Pd2Al3 (P-3m1), interstitial N, having pushed one Pd off its site; r2SCAN + defect scattering theory (remark: not checked against measurements; less reliable, as a host atom has left its site); direction-averaged residual resistivity per atomic percent in the dilute limit: 33.8 μΩ cm per at.%; specific residual resistivity along the a axis (dilute limit): 28.0 μΩ cm per at.%; residual resistivity increase per at.% of defects along [001], dilute limit: 45.3 μΩ cm per at.%
thermal ALD of Ni2Al3 on Al-terminated Ni2Al3(10-11) from Ni(iPr-amd)2, then Al(CH3CH(CH2)CH3)3, doses: 10 Pa for 2 s then 100 Pa for 10 s, with 5 s purges, iPr-amd: N,N'-diisopropylacetamidinate; a mean-field microkinetic model on RPBE//rev-vdW-DF2 (worse than guessing on published processes) (remark: this model missed its lab check; the precursor already loosens a ligand as it lands; the model has no sink for the precursor's carbon, so any that stays limits growth; saturation is unsure, as dense layers rebuild the surface; no growth of Ni2Al3, with solid AlN favoured; that may be false, as this functional puts deposition too far uphill); net growth per cycle (GPC) of Al at 100 °C: 0.00 atoms/nm²; net growth per cycle (GPC) of Ni at 100 °C: 0.00 atoms/nm²; net growth per cycle (GPC) of Al at 200 °C: 0.00 atoms/nm²; net growth per cycle (GPC) of Ni at 200 °C: 0.00 atoms/nm²